Calculations on Rh₃V₂O₁₀ (#14) with r2SCAN+DMFT at 600 K, paramagnetic yield a DMFT mass enhancement of 1.20, an electronic specific heat coefficient γ per formula unit from dynamical mean-field theory of 42.0 mJ/(mol K²), a maximum DMFT instantaneous local moment √⟨m_z²⟩ of 1.45 μ_B, a largest PM-state long-lived site magnetic moment along one axis calculated with DMFT of 0.20 μ_B and a paramagnetic DMFT band gap of 0.0 eV.

With PBEsol+DMFT at 600 K, paramagnetic, we obtain for TiTa₃N₄ (#221) a DMFT mass enhancement of 1.07, an electronic specific heat coefficient γ per formula unit from dynamical mean-field theory of 8.6 mJ/(mol K²), a maximum DMFT instantaneous local moment √⟨m_z²⟩ of 1.46 μ_B, a largest PM-state long-lived site magnetic moment along one axis calculated with DMFT of 0.11 μ_B and a paramagnetic DMFT band gap of 0.0 eV.

With r2SCAN+DMFT at 600 K, paramagnetic, we obtain for RuOs2O6 (Pnnm) a DMFT mass enhancement of 1.06, an electronic specific heat coefficient γ per formula unit from dynamical mean-field theory of 14.7 mJ/(mol K²), a maximum DMFT instantaneous local moment √⟨m_z²⟩ of 1.36 μ_B, a largest PM-state long-lived site magnetic moment along one axis calculated with DMFT of 0.18 μ_B and a paramagnetic DMFT band gap of 0.0 eV.

Calculations on GaTi8N4 (I4/m) with r2SCAN+DMFT at 600 K, paramagnetic yield a DMFT mass enhancement of 1.20, an electronic specific heat coefficient γ per formula unit from dynamical mean-field theory of 19.0 mJ/(mol K²), a maximum DMFT instantaneous local moment √⟨m_z²⟩ of 1.54 μ_B, a largest PM-state long-lived site magnetic moment along one axis calculated with DMFT of 0.10 μ_B and a paramagnetic DMFT band gap of 0.0 eV.

Calculations on Nb2O3 (C2/c) with r2SCAN+DMFT at 600 K, paramagnetic yield a DMFT mass enhancement of 1.09, an electronic specific heat coefficient γ per formula unit from dynamical mean-field theory of 2.5 mJ/(mol K²), a maximum DMFT instantaneous local moment √⟨m_z²⟩ of 1.49 μ_B, a largest PM-state long-lived site magnetic moment along one axis calculated with DMFT of 0.09 μ_B and a paramagnetic DMFT band gap of 0.0 eV.

With PBEsol+DMFT at 600 K, paramagnetic, we obtain for bilayer ruthenate Ca₃Ru₂O₇ a DMFT mass enhancement of 3.51, an electronic specific heat coefficient γ per formula unit from dynamical mean-field theory of 116.2 mJ/(mol K²), a maximum DMFT instantaneous local moment √⟨m_z²⟩ of 1.96 μ_B, a largest PM-state long-lived site magnetic moment along one axis calculated with DMFT of 1.46 μ_B and a paramagnetic DMFT band gap of 0.0 eV.

Calculations on Ba3Nb16O23 (Cmmm) with r2SCAN+DMFT at 600 K, paramagnetic yield a DMFT mass enhancement of 1.09, a DMFT instantaneous local magnetic moment of 1.54 μ_B, a local magnetic moment at long times in dynamical mean-field theory of 0.08 μ_B and a paramagnetic DMFT band gap of 0.0 eV.